Calculated properties

r2SCAN ΔSCF on r2SCAN+rVV10 geometries run on hydroxyl-covered monoclinic HfO2(-111) with OH densities of 2.3 nm⁻² (terminal) and 2.3 nm⁻² (bridging), surface Hf atom (bonded to 6 O, and to O of the adsorbate; 1.6 Å below the adsorbate-free surface's top heavy atom; one of 2 alike) beside intact adsorbed Si(nPr)(OMe)3, surface concentration Γ = 0.76 nm⁻² (remark: its lab check passed, but had no case like this; its calibration, in a metal, may not carry over; less sure for a transition metal in a compound) finished: core-level Hf 4f7/2 binding energy (from the vacuum level of the adsorbate-free surface, calibrated to one measured line) = 21.42 eV
DFT-PBEsol run on Nb (space group No. 229), Co_Nb (remark: this method missed its lab check) finished: relaxation volume = -8.1 Å³
PBEsol (partly with r2SCAN force constants) + T-matrix and Boltzmann transport run on wurtzite ZnO, Be_Zn, defect conc. 1E20/cm³, charge 0 (remark: the same calculation in r2SCAN missed its lab check; the longest shear waves are probably too slow) finished: mean phonon-defect scattering rate from the mass change alone (0.5 THz) = 0.0091 ns⁻¹, mean phonon-defect scattering rate from the mass change alone (1 THz) = 0.13 ns⁻¹
DD-PBE0 on HSE06 geometries run on Si2N2O (space group Cmc21), Zn on Si's site, charge 0, spin 1, about C1 symmetry, nucleus: Si with 1 O at 1.61 Å and 3 N at 1.71 to 1.74 Å, 1.74 Å from the atom with the most spin finished: net spin on the atom (in its Voronoi cell) = 0.002 electrons
DD-PBE0 on HSE06 geometries run on monoclinic ZrO2 (space group No. 14), (H_i–N_O) defect complex, charge -1, spin 1/2, on the O site with 3 Zr at a mean 2.09 Å, about C1 symmetry, nucleus: O with 4 Zr at 2.14 to 2.28 Å, 2.21 Å from the atom with the most spin (remark: this charge is never the stable one) finished: isotropic ¹⁷O hyperfine coupling a = 1.54 MHz, axial ¹⁷O hyperfine coupling b (A∥ = a + 2b) = -5.36 MHz, quadrupole coupling eQVzz/h of ¹⁷O = -0.34 MHz, net spin on the atom (in its Voronoi cell) = 0.067 electrons
r2SCAN+rVV10 run on clean Mo(110) surface, reaction Mo(PhEt)2 → C16H19Mo* + H* (by C-H scission; Mo(PhEt)2 = bis(ethylbenzene)molybdenum) at a full inhibitor layer of pyridine (bound by pyridine → C5H4N* + ½ H2; 4.6 per nm²), less one molecule per cell,, cell footprint 1.54 nm² (remark: not checked against measurements; a spectator ligand has slipped on or left its metal; a structure isn't fully relaxed) finished: transition-state energy (relative to the separated reactants) = 1.19 eV, shift of the transition-state energy by the inhibitor (inhibited less uninhibited surface, each at its best site) = 4.71 eV, reaction energy (from the separated reactants to the adsorbed products) = -0.12 eV
CCSD(T)//ωB97X-D3(BJ) run on dissociative electron attachment to gas-phase MoOCl4 yielding O⁻ and MoCl4 (remark: not checked against measurements; some of this molecule's thresholds have a large triples correction) finished: thermochemical threshold energy at 0 K = 3.44 eV
CCSD(T)//ωB97X-D3(BJ) run on gas-phase dissociative ionization e⁻ + PH2(OSiMe3) → PH(OSiMe3) + H⁺ + 2 e⁻ (remark: not checked against measurements) finished: thermochemical threshold energy at 0 K = 16.85 eV